DFT results

At the DFT-HSE06 level, the (112̄0) surface of YScCS in R3m, #160 (thickness t = 8.9 Å) shows a computed band gap of 0.61 eV.
According to DFT-r2SCAN, Pb at the Pt position (site 1 of 2) in D024 TiPt₃ in P6₃/mmc, #194 (1 out of 24) has a lattice constant a of 5.568 Å, a lattice constant c of 9.154 Å, a mean distance from the doped site to its 12 nearest neighbours of 2.852 Å and a change in volume per atom of 1.940 %.
According to PET-OMat-S (machine-learned potential), In at the Si position in Co₂HfSi₂ in I4/mmm, #139 (1 out of 10) has a substitution energy of 3.14 eV.
According to DFT-PBEsol, Sc₃Ga in Pm3̄m, #221 has a Poisson's ratio (Hill average) of 0.253.
According to DFT-HSE06, the (110) surface of Co₂ZnSi in P4/mmm, #123 (thickness t = 15.2 Å) has a density of states within about 0.2 eV of the Fermi level of 0.304 states/eV per atom.
At the DFT (LDA) level, the (001) surface of Fe₂Al₃ in I4/mmm, #139 (thickness t = 7.1 Å) shows a magnetic moment of 0.00 μB per atom.
At the DFT-r2SCAN level, V₂MoFe in Pmma, #51 (remark: doubtful) shows a formation energy of -0.08 eV per atom.
At the DFT-r2SCAN level, Ti substituting for Y (site 1 of 2) in hexagonal YGaO3 in P63cm (1 in 6) (remark: doubtful: the run may have ended in a false, metastable or unconverged electronic or spin state) shows a net spin moment of the cell of 0.938 μB and a largest spin moment on one atom of 0.757 μB.
At the PET-MAD-S 1.6 (machine-learned potential) level, neutral H in an interstitial position in Sc₃RuGa₂Al₃ in P31m, #157 (27-atom supercell, elemental reference states) (remark: doubtful: a label or description may not fit the structure that was computed) shows a formation energy of -0.15 eV.
According to PET-OMat-S (machine-learned potential), the (010) surface of In₂Ga₃P₄As in Cm, #8 (thickness t = 4.0 Å) has a surface energy of 0.47 J/m².
At the r2SCAN+rVV10 level, a 2D sheet of TiMo₂S₆ in Cm, #8 (number of layers: 1) shows an ionization energy of 6.37 eV.
According to DFT-r2SCAN, Ca₃Pd₄Bi₂ in C2/m, #12 has a lattice constant a of 10.24 Å, a lattice constant b of 4.637 Å, a lattice constant c of 9.003 Å, a density of 7.517 g/cm³, a mean distance to the nearest neighbour of 2.796 Å and a β of the conventional cell of 95.06 °.